Simulation summary

a-InGaZnO (In:Ga:Zn = 5:1:3), Ga atom (bonded to 4 O; 3.63 Å from the defect) at interstitial H (charge -1; as H on metal; nearest metals Zn at 1.7 Å, In at 1.9 Å, Zn at 2.5 Å, Ga at 2.9 Å and In at 3.2 Å) / LAK on r2SCAN geometries (remark: such values missed their lab check; a learned potential made the glass; usually not the lowest form at this charge) / C_Q(⁷¹Ga) 13.9 MHz
a-Al2O3 surface at a coverage of 7.2 OH/nm², band of the bend of OH bonded to Al (mixed with the Al-O stretch of OH bonded to Al; motion of the slab's own bonds; the higher in wavenumber of 2 such; one mode per cell) at the reacting site before the step O-H* + HfCl4 → O-HfCl3* + HCl, 1.1 nm² supercell / GGA-PBEsol (remark: such values missed their lab check in r2SCAN+rVV10; one small patch, and a learned potential made the glass; other bonds also changed, which the equation doesn't show) / wave number (harmonic) 727 1/cm
GB diffusion of Li in the Σ5 (310)[001] symmetric tilt GB of fcc Rh / RPBE (remark: the same calculation in r2SCAN missed its lab check) / E_seg relative to the most stable bulk Rh site (negative = bound) -0.32 eV
a-In-Ga-O (cation ratio In:Ga = 1:2), O atom (neighbours Ga at 1.88 Å (which has 5 O), In at 2.06 Å (6 O), In at 2.17 Å (6 O); 3.12 Å from the defect) at an O vacancy (charge 0; the missing O was bonded to 3 Ga; nearest metals Ga at 1.5 Å, Ga at 1.5 Å, Ga at 2.4 Å, Ga at 3.0 Å and Ga at 3.0 Å) / LAK with a full core hole on r2SCAN geometries (remark: such values missed their lab check; a learned potential made the glass) / chemical shift of the O K absorption edge onset vs. the same atom with the defect absent -0.67 eV / O K-edge XAS centroid shift vs. the same atom in the defect-free structure 0.42 eV
rutile germanium(IV) oxide (P42/mnm, #136), N on the O site (NO), net spin moment: 1 μB for charge +2, 0 μB for charge +1, metastable defect configuration for charge +2 / DD-r2SCAN (remark: one charge is never the lowest (negative U); from an extrapolated curve; such values missed their lab check) / Franck–Condon shift dFC in charge state +2, from the geometry of charge state +1 1.90 eV / mean number of phonons emitted (Huang–Rhys factor) on relaxing in charge state +2 from the charge +1 geometry 48
aluminium (Al) (Fm-3m, #225), random substitution of aluminum by tin, 25.0 for every 100 atomic sites of the perfect crystal / LDA on PBEsol geometries (remark: the lattice partly rebuilt itself on relaxing; a cell changed shape, which a film might not allow) / N(EF) 0.44 states/(eV atom)
a-InGaZnO (In:Ga:Zn = 1:2:1), O atom (bonded to 1 In and 2 Ga; 3.06 Å from the defect) at interstitial H (charge -1; as H on metal; nearest metals Ga at 1.5 Å, Ga at 2.6 Å, Ga at 2.8 Å, Ga at 3.4 Å and Zn at 3.4 Å) / r²SCAN (remark: such values missed their lab check; a learned potential made the glass; usually not the lowest form at this charge; includes a lasting rearrangement of the glass) / ¹⁷O quadrupolar coupling constant C_Q 5.08 MHz / asymmetry parameter of the nuclear quadrupole interaction 0.80
non-crystalline SnO2, reaction Sn-O + H2O → Sn-OH + H-O of one molecule with one Sn-O bond, average of 3 typical bonds / r2SCAN on r2SCAN+rVV10 geometries (remark: barely checked against measurements; a learned potential made the glass; probably about 0.2 eV too low, to judge by coupled cluster on molecules; the search is unsure in glasses with a metal; many such bonds gave no path; at some sites the attacked bond doesn't fully break; at some sites it includes a lasting rearrangement of the glass) / ΔE‡ (relative to the separated gas molecule and glass) 2.17 eV
Y-doped m-ZrO2 (P21/c), 12.5 cat% Y, with 3.12% compensating O vacancies, 0% biaxial strain relative to the polar phase's (001) plane, lowest-energy orientation for this phase, one Zr28Y4O62 SQS cell / GGA-PBEsol (remark: not checked against measurements) / ⟨ε^S⟩, static relative permittivity 20.1 / ε⊥ at constant strain (long axis ∥ film normal, twofold axis in the film plane) 17.4 / average ion-clamped dielectric constant ε∞ 5.12 / smallest eigenvalue of the static εr tensor at zero strain change 17.3 / intermediate principal component of the static permittivity tensor (clamped) 21.1 / ε_max^S (static, largest principal value) 22.0
10-cation-layer free-standing (11-20) slab of hexagonal wurtzite GaN (P63mc), H2O coverage of 3 per 29 Å² on each side / r2SCAN+rVV10 (remark: not checked against measurements) / surface stress along the 5.19 Å cell edge (tensile positive) 1.23 N/m / tension-positive surface stress at right angles to the cell's 5.19 Å side 0.31 N/m / magnitude of the surface stress fxy (x along the 5.19 Å cell edge) 0.43 N/m
a-In-Zn-O (cation ratio In:Zn = 2:1), O atom (bonded to 3 In and 1 Zn at 2.04 to 2.28 Å) (the higher in coupling of 2 such), pristine, quenched model 7 / LAK on r2SCAN geometries (remark: such values missed their lab check; a learned potential made the glass) / ¹⁷O quadrupolar coupling constant C_Q 2.45 MHz
the gas-phase dissociation SeH(OSiMe3)⁺ → Se(OSiMe3) + H⁺ / ωB97M-V//ωB97X-D3(BJ) (remark: not checked against measurements) / dissociation energy D_0 8.14 eV
AlAs (F-43m), B on Al's site at the Al core of the 90° Shockley partial, Burgers vector 1/6⟨112⟩, line along ⟨110⟩, glide plane (111), core structure: glide set, with the double-period reconstruction, one defect per 16.1 Å of line / r²SCAN (remark: this method missed its lab check in Si) / binding energy to the dislocation in charge state 0 (positive = attractive) 0.64 eV
an extra Zn atom in amorphous Ni50Ta50, relaxed from the largest voids, mean over sites / RPBE on r2SCAN geometries (remark: the same calculation in r2SCAN missed its lab check; a learned potential made the glass; single hops understate the barrier to diffusion) / smallest single-jump activation barrier 1.09 eV
zirconium(IV) oxide (ZrO2) (P42/nmc, #137), tetragonal phase, pulled along [110] with every other stress component zero / r²SCAN (remark: past the first instability in r2SCAN) / minimum Zr–O distance at maximum stress among atoms that are neighbors in the unstrained crystal 2.29 angstrom / length of the longest original Zr–O bond at the stress maximum 3.22 angstrom
diffusion of the pair of substitutional Cl and a vacancy on Ni sites along the coincidence interface of NiAl(110) with Si-terminated 3C-SiC(111), 10:14 lattice match, 10.9° rotation, strains of 1.4% and -0.6% in SiC / r²SCAN (remark: this method missed its lab check; an idealized interface) / E_seg relative to the same defect in bulk NiAl (negative = bound) -2.78 eV
wurtzite aluminium nitride (P63mc, #186), complex formed by Ca on the Al site and B on the Al site (CaAl–BAl), charge 0, Cs symmetry, local vibrational mode: the highest of 2, mainly a stretch of N-B / HSE06 at r2SCAN's lattice / wave number within the harmonic approximation 1173 1/cm
a-In-Ga-O (cation ratio In:Ga = 1:1), In atom (bonded to 5 O; to 6 O without the defect; 2.31 Å from the defect) at an O vacancy holding one H (charge +1; as H on metal; the missing O was bonded to 1 In and 2 Ga; nearest metals Ga at 1.9 Å, In at 2.3 Å, Ga at 2.8 Å, In at 3.5 Å and In at 3.6 Å) / HSE06 on r2SCAN geometries (remark: such values missed their lab check, which had only other elements; a learned potential made the glass) / indium-115 quadrupolar coupling C_Q 376 MHz
a-InGaZnO (In:Ga:Zn = 3:2:1), O atom (bonded to 1 In, 1 Ga and 1 Zn at 1.83 to 2.04 Å), pristine, quenched model 5 / r2SCAN with semicore states (remark: such values missed their lab check; a learned potential made the glass) / ¹⁷O quadrupolar coupling constant C_Q 5.46 MHz
amorphous In-Ga oxide (In:Ga = 3:1), In atom (bonded to 5 O; 3.95 Å from the defect) at an O vacancy (charge +2; the missing O was bonded to 3 In; nearest metals In at 2.2 Å, In at 2.3 Å, In at 2.4 Å, Ga at 3.6 Å and Ga at 3.8 Å) / r²SCAN (remark: not checked against measurements; a learned potential made the glass; includes a lasting rearrangement of the glass; without the cell's charged background, about 0.2 eV higher per unit of positive charge; with the core hole its sign may differ) / initial-state In 1s core-level shift (CLS) from the mean In binding energy in the defect-free film -0.03 eV / initial-state indium 1s core-electron binding energy minus that of the same atom without the defect 0.34 eV
bare tetragonal SrTiO3(001), SrO-ended, ordered monolayer of the carboxylic acid C7H6O2 (R-COOH → RCOO* + H*, R = phenyl, H* on a surface anion), 2.2 molecules per nm², 2 per cell / r2SCAN+rVV10 on rev-vdW-DF2 geometries (remark: not checked against measurements) / energy change per molecule on reaction of the gas with the uncoated surface (negative if energy is released) -2.89 eV
anatase TiO2(001) with a terminal hydroxyl coverage of 4.7 OH/nm², reaction O-H* + TiCp(OMe)3 → O-Ti(C5H5)(OMe)2* + MeOH (first ligand exchange), surface cell area 1.28 nm² / transition-state theory on rev-vdW-DF2//r2SCAN+rVV10 (remark: r2SCAN+rVV10 missed its lab check on barriers; a higher saddle may lie on the way; a lower path may exist; the products lie above the transition state) / log10(k/s⁻¹) from the adsorbed state at 100 °C 11.0 / log10(k/s⁻¹) from the adsorbed state at 200 °C 11.5 / log10(k/s⁻¹) from the adsorbed state at 300 °C 11.8 / log10(k/s⁻¹) from the adsorbed state at 400 °C 12.0
α-cristobalite SiO2(101) with 4.9 single silanols per nm², B atom (in a molecule with no bond to the surface; bonded to 3 O) of intact adsorbed B(OEt)3, coverage 0.61 per nm² / r2SCAN ΔSCF on r2SCAN+rVV10 geometries (remark: its lab check passed, but had no case like this) / binding energy Eb of the boron 1s level with respect to the vacuum level of the surface without adsorbates (calibrated to one measured line) 198.57 eV
reaction Ru(chd)(CO)3* + O* → Ru(chd)(CO)2* + CO2* on Ru(10-15), chd: 1,3-cyclohexadiene / harmonic transition-state theory on optB88-vdW//rev-vdW-DF2 (remark: the same calculation in rev-vdW-DF2 missed its lab check on barriers; the barrier may be far too high, as the path may not begin at the reactant's lowest pose; only an estimate, as no saddle converged) / log10 of the site-normalized forward rate constant in s⁻¹ at unit coverages, 200 °C -4.7 / log10 of the site-normalized forward rate constant in s⁻¹ at unit coverages, 300 °C -1.9 / log10 of the site-normalized forward rate constant in s⁻¹ at unit coverages, 400 °C 0.0 / log10 of the reverse rate coefficient in s⁻¹ per surface site at 300 °C, for unit coverages of the reacting species -4.4
4-atom Cu cluster on the bare, p(2×2)-reconstructed Ge(100) surface with buckled dimers, best structure from the search, no reaction with the substrate / GGA-PBEsol (remark: the same calculation in r2SCAN+rVV10 missed its lab check; an atom lies within the surface; may include a change of the surface itself; includes the cost of raising sunken adatoms to the surface) / per-atom dissociation energy of the supported cluster into isolated adatoms -0.25 eV
a free-standing (100) film of 8 cation layers cut from tetragonal (P42/nmc) Hf0.5Zr0.5O2, indexed on a 3.6 × 3.6 × 5.2 Å cell, Hf and Zr in alternate planes, with 1 × (3 O replaced by 2 N) on each face per 37 Å² cell / LDA on r2SCAN+rVV10 geometries (remark: not checked against measurements) / ΔE_bulk of the parent phase relative to the m-phase (P21/c) 84.5 meV per cation
Pca2₁ ZrO2 with Ca on 6.25% and Ta on 12.5% of the cation sites, zero stress, single Zr26Ta4Ca2O64 SQS, lowest-energy unconstrained switching path found, 32 f.u. reversed / HSE06 on r2SCAN+rVV10 geometries / calculated VBM–CBM gap (at the transition state) 5.29 eV
monoclinic HfO2 (P21/c), Pd on Hf's site, charge +2, spin 1, about C1 symmetry, nucleus: Hf with 7 O at 2.02 to 2.28 Å, 4.11 Å from the atom with the most spin / HSE (remark: hardly checked against measurements for such a metal; the isotropic part lacks core polarization) / ¹⁷⁷Hf HFC principal value Aii (lowest in magnitude) -8.87 MHz / intermediate-magnitude principal value of the ¹⁷⁷Hf hyperfine tensor -9.44 MHz / largest-magnitude principal value of the ¹⁷⁷Hf hyperfine tensor -10.1 MHz
a-Ga-Zn-O (cation ratio Ga:Zn = 1:1), Zn atom (bonded to 4 O; 3.76 Å from the defect) at interstitial H (charge +1; as a hydroxyl; nearest metals Zn at 2.5 Å, Ga at 2.5 Å, Zn at 2.5 Å, Zn at 2.6 Å and Ga at 2.8 Å) / r²SCAN (remark: such values missed their lab check; a learned potential made the glass; includes a lasting rearrangement of the glass) / ⁶⁷Zn NQCC (C_Q) -17.8 MHz / asymmetry parameter of the nuclear quadrupole interaction 0.38
β-Si3N4(0001) surface with 6.0 NH2/nm² and 6.0 NH/nm², reaction Al-N-H* + TaCl5 → Al-N-TaCl4* + HCl (next cycle's ligand exchange; following N-H* + AlMe3 → N-AlMe2* + CH4 and then N-AlMe2* + NH3 → N-AlMe(NH2)* + CH4 and then N-AlMe(NH2)* + NH3 → N-Al(NH2)2* + CH4; the grafted Al is bonded to one N and two NH2 of the surface), 1.50 nm² surface cell / transition-state theory on rev-vdW-DF2//r2SCAN+rVV10 (remark: r2SCAN+rVV10 missed its lab check on barriers; a higher saddle may lie on the way; other bonds change too; the products lie above the transition state) / log10(k/s⁻¹) from the adsorbed state at 100 °C 2.9 / log10(k/s⁻¹) from the adsorbed state at 200 °C 5.2 / log10(k/s⁻¹) from the adsorbed state at 300 °C 6.7 / log10(k/s⁻¹) from the adsorbed state at 400 °C 7.8
titanium(III) nitride (TiN) (Fm-3m, #225), Ni diffusion via vacancies, Ti-site substitutional–vacancy pair, vacancy also on the Ti site / PBEsol on r2SCAN geometries (remark: not checked against measurements; activation energies built on it missed their lab check) / energy of the highest solute–vacancy exchange transition state above the lowest-energy solute–vacancy pair 0.15 eV
monolayer MoS2, one impact of a neutral 25 eV Ne atom, incident along the normal, aimed at a point 0.1 Å from the highest Mo atom, on a line that passes 1.77 Å from S at the top and 1.80 Å from S at the top, slab at 0 K, at the moment of the greatest force on the projectile / PBEsol on r2SCAN geometries (remark: not checked against measurements; one trajectory, not a mean) / E_pot relative to the resting slab plus the isolated projectile 18.07 eV